| formula | space group | case | theory | remark | result |
|---|---|---|---|---|---|
| YRhGe | Pnma | r2SCAN structure, axes b < a < c | PBEsol + Boltzmann transport with a constant relaxation time | the same calculation in r2SCAN missed its lab check on Hall coefficients for a constant mean free path | ordinary weak-field Hall coefficient at 295 K (negative if electron-like) (field along a) 1.94 ×10⁻¹⁰ m³/C; ordinary weak-field Hall coefficient at 295 K (negative if electron-like) (field along b) 2.07 ×10⁻¹⁰ m³/C; ordinary weak-field Hall coefficient at 295 K (negative if electron-like) (field along c) -3.09 ×10⁻¹⁰ m³/C; ordinary weak-field Hall coefficient at 295 K (negative if electron-like) (averaged over directions) 0.306 ×10⁻¹⁰ m³/C |
| Lu3Ni6Si2 | Im-3m | r2SCAN structure | PBEsol + Boltzmann transport with a constant mean free path | the same calculation in r2SCAN missed its lab check | ordinary weak-field Hall coefficient at 295 K (negative if electron-like) -6.96 ×10⁻¹⁰ m³/C |
| Ba2 Bi1 | I4/mmm | r²SCAN geometry | r2SCAN + Boltzmann transport with a constant relaxation time | this method missed its lab check on Hall coefficients for a constant mean free path; without dispersion, so weakly bound layers or chains may lie too far apart; the mean Hall coefficient's sign depends on the scattering that is assumed; so anisotropic that a polycrystal's value can lie far from the mean | ordinary weak-field Hall coefficient at 295 K (negative if electron-like) (field along a) 21.6 ×10⁻¹⁰ m³/C; ordinary weak-field Hall coefficient at 295 K (negative if electron-like) (field along c) -4.67 ×10⁻¹⁰ m³/C; ordinary weak-field Hall coefficient at 295 K (negative if electron-like) (averaged over directions) 12.9 ×10⁻¹⁰ m³/C |
| WAlB MAB phase | - | c < a < b setting | r2SCAN + Boltzmann transport with electron-phonon scattering | this method missed its lab check on Hall coefficients for a constant mean free path; so anisotropic that a polycrystal's value can lie far from the mean | ordinary weak-field Hall coefficient at 295 K (negative if electron-like) (field along a) -6.81 ×10⁻¹⁰ m³/C; ordinary weak-field Hall coefficient at 295 K (negative if electron-like) (field along b) 0.197 ×10⁻¹⁰ m³/C; ordinary weak-field Hall coefficient at 295 K (negative if electron-like) (field along c) -5.65 ×10⁻¹⁰ m³/C; ordinary weak-field Hall coefficient at 295 K (negative if electron-like) (averaged over directions) -4.09 ×10⁻¹⁰ m³/C; phonon-limited Hall mobility at 295 K (from the means over directions) 21 cm²/(V s) |
| K1 Pb2 | P6$_3$/mmc | r²SCAN geometry | r2SCAN + Boltzmann transport with a constant mean free path | this method missed its lab check; the bands' parts of the mean Hall coefficient nearly cancel, so unequal scattering could change even its sign | ordinary weak-field Hall coefficient at 295 K (negative if electron-like) (field along a) -2.30 ×10⁻¹⁰ m³/C; ordinary weak-field Hall coefficient at 295 K (negative if electron-like) (field along c) 0.800 ×10⁻¹⁰ m³/C; ordinary weak-field Hall coefficient at 295 K (negative if electron-like) (averaged over directions) -1.26 ×10⁻¹⁰ m³/C |
| CsCl-type ZrOs | - | - | RPBE + Boltzmann transport with electron-phonon scattering | the same calculation in r2SCAN missed its lab check on Hall coefficients for a constant mean free path | ordinary weak-field Hall coefficient at 295 K (negative if electron-like) 12.0 ×10⁻¹⁰ m³/C; phonon-limited Hall mobility at 295 K 270 cm²/(V s) |
| Mg1 Ru1 Sn4 | I4/mcm | r²SCAN geometry | r2SCAN + spin-orbit coupling + Boltzmann transport with a constant mean free path | the same calculation in r2SCAN missed its lab check; the mean Hall coefficient's sign depends on the scattering that is assumed; so anisotropic that a polycrystal's value can lie far from the mean | ordinary weak-field Hall coefficient at 295 K (negative if electron-like) (field along a) -18.8 ×10⁻¹⁰ m³/C; ordinary weak-field Hall coefficient at 295 K (negative if electron-like) (field along c) -24.4 ×10⁻¹⁰ m³/C; ordinary weak-field Hall coefficient at 295 K (negative if electron-like) (averaged over directions) -20.7 ×10⁻¹⁰ m³/C |
| Ga7 Rb1 | R$\bar{3}$m | r²SCAN geometry | HSE06 + Boltzmann transport with a constant mean free path | the same calculation in r2SCAN missed its lab check; a component's sign depends on the scattering that is assumed; so anisotropic that a polycrystal's value can lie far from the mean | ordinary weak-field Hall coefficient at 295 K (negative if electron-like) (field along a) -59.6 ×10⁻¹⁰ m³/C; ordinary weak-field Hall coefficient at 295 K (negative if electron-like) (field along c) -26.1 ×10⁻¹⁰ m³/C; ordinary weak-field Hall coefficient at 295 K (negative if electron-like) (averaged over directions) -48.4 ×10⁻¹⁰ m³/C |
| CsCl-type CuBe | - | r²SCAN geometry | PBEsol + Boltzmann transport with a constant mean free path | the same calculation in r2SCAN missed its lab check | ordinary weak-field Hall coefficient at 295 K (negative if electron-like) 0.452 ×10⁻¹⁰ m³/C |
| Ru5 Si3 | Pbam | r²SCAN geometry, c < a < b setting | HSE06 + Boltzmann transport with a constant mean free path | the same calculation in r2SCAN missed its lab check; the mean Hall coefficient's sign depends on the scattering that is assumed; so anisotropic that a polycrystal's value can lie far from the mean | ordinary weak-field Hall coefficient at 295 K (negative if electron-like) (field along a) 1.28 ×10⁻¹⁰ m³/C; ordinary weak-field Hall coefficient at 295 K (negative if electron-like) (field along b) -0.109 ×10⁻¹⁰ m³/C; ordinary weak-field Hall coefficient at 295 K (negative if electron-like) (field along c) -3.58 ×10⁻¹⁰ m³/C; ordinary weak-field Hall coefficient at 295 K (negative if electron-like) (averaged over directions) -0.803 ×10⁻¹⁰ m³/C |
| Heusler ScPd$_2$In | Fm$\bar{3}$m | r²SCAN geometry | r2SCAN + Boltzmann transport with a constant relaxation time | this method missed its lab check on Hall coefficients for a constant mean free path; the lattice has imaginary phonons at 295 K in one or more functionals | ordinary weak-field Hall coefficient at 295 K (negative if electron-like) 0.302 ×10⁻¹⁰ m³/C |
| rock-salt ScAs | - | r²SCAN geometry | LAK + Boltzmann transport with a constant relaxation time | the same calculation in r2SCAN missed its lab check on Hall coefficients for a constant mean free path; the mean Hall coefficient's sign depends on the scattering that is assumed | ordinary weak-field Hall coefficient at 295 K (negative if electron-like) 6.23 ×10⁻¹⁰ m³/C |